Calculated properties

* CH3 adsorbed on Rh(211): rev-vdW-DF2 (remark: this method missed its lab check on binding energies) harmonic free energy of adsorption at 10 Pa (200 °C) -1.23 eV, harmonic free energy of adsorption at 10 Pa (300 °C) -0.99 eV, harmonic free energy of adsorption at 10 Pa (400 °C) -0.76 eV
* HCl(ads) on Mo₃Si(110) with Si termination: optB88-vdW//rev-vdW-DF2 (remark: the same calculation in rev-vdW-DF2 missed its lab check on binding energies) harmonic free energy of adsorption at 10 Pa (200 °C) 0.69 eV, harmonic free energy of adsorption at 10 Pa (300 °C) 0.89 eV, harmonic free energy of adsorption at 10 Pa (400 °C) 1.08 eV
* AlHF₂_ads on tungsten (110): optB88-vdW//rev-vdW-DF2 (remark: the same calculation in rev-vdW-DF2 missed its lab check on binding energies) harmonic free energy of adsorption at 10 Pa (200 °C) -1.17 eV, harmonic free energy of adsorption at 10 Pa (300 °C) -0.92 eV, harmonic free energy of adsorption at 10 Pa (400 °C) -0.67 eV
* CH₂CHCCH_ads on molybdenum (111): r2SCAN+rVV10//rev-vdW-DF2 (remark: the same calculation in rev-vdW-DF2 missed its lab check on binding energies) harmonic free energy of adsorption at 10 Pa (200 °C) -3.14 eV, harmonic free energy of adsorption at 10 Pa (300 °C) -2.84 eV, harmonic free energy of adsorption at 10 Pa (400 °C) -2.54 eV
* HN(CH₃)₂(ads) on CoSi(100) with Co/Si termination: rev-vdW-DF2 (remark: this method missed its lab check on binding energies) harmonic free energy of adsorption at 10 Pa (200 °C) -0.15 eV, harmonic free energy of adsorption at 10 Pa (300 °C) 0.10 eV, harmonic free energy of adsorption at 10 Pa (400 °C) 0.36 eV
* H2O adsorbed on Ru/Si-terminated CsCl-type RuSi(110): r2SCAN+rVV10//rev-vdW-DF2 (remark: the same calculation in rev-vdW-DF2 missed its lab check on binding energies) harmonic free energy of adsorption at 10 Pa (200 °C) 0.49 eV, harmonic free energy of adsorption at 10 Pa (300 °C) 0.69 eV, harmonic free energy of adsorption at 10 Pa (400 °C) 0.90 eV
* RhF₆ adsorbed on Si-terminated MnP-type RhSi(011) (axes b < a < c): rev-vdW-DF2 (remark: this method missed its lab check on binding energies) harmonic free energy of adsorption at 10 Pa (200 °C) -5.09 eV, harmonic free energy of adsorption at 10 Pa (300 °C) -4.86 eV, harmonic free energy of adsorption at 10 Pa (400 °C) -4.62 eV
* HI adsorbed on Ir(111): optB88-vdW//rev-vdW-DF2 (remark: the same calculation in rev-vdW-DF2 missed its lab check on binding energies; some starts fell apart, so it may be short-lived) harmonic free energy of adsorption at 10 Pa (200 °C) 0.35 eV, harmonic free energy of adsorption at 10 Pa (300 °C) 0.56 eV, harmonic free energy of adsorption at 10 Pa (400 °C) 0.77 eV
* CH₃CCH(ads) on CoAl(110) with Al/Co termination: rev-vdW-DF2 (remark: this method missed its lab check on binding energies) harmonic free energy of adsorption at 10 Pa (200 °C) -1.60 eV, harmonic free energy of adsorption at 10 Pa (300 °C) -1.33 eV, harmonic free energy of adsorption at 10 Pa (400 °C) -1.07 eV
* CH₃NH₂ adsorbate on (021)-oriented C49 TiSi₂ terminated by its Si plane (lattice constants a < c < b): r2SCAN+rVV10//rev-vdW-DF2 (remark: the same calculation in rev-vdW-DF2 missed its lab check on binding energies) harmonic free energy of adsorption at 10 Pa (200 °C) 0.12 eV, harmonic free energy of adsorption at 10 Pa (300 °C) 0.36 eV, harmonic free energy of adsorption at 10 Pa (400 °C) 0.59 eV
* C₆H₆(ads) on TiN(100) with N/Ti termination: optB88-vdW//rev-vdW-DF2 (remark: the same calculation in rev-vdW-DF2 missed its lab check on binding energies) harmonic free energy of adsorption at 10 Pa (200 °C) 0.35 eV, harmonic free energy of adsorption at 10 Pa (300 °C) 0.57 eV, harmonic free energy of adsorption at 10 Pa (400 °C) 0.78 eV
* CH₃NH₂(ads) on NiSi₂(111) with Si termination: rev-vdW-DF2 (remark: this method missed its lab check on binding energies) harmonic free energy of adsorption at 10 Pa (200 °C) 0.18 eV, harmonic free energy of adsorption at 10 Pa (300 °C) 0.42 eV, harmonic free energy of adsorption at 10 Pa (400 °C) 0.66 eV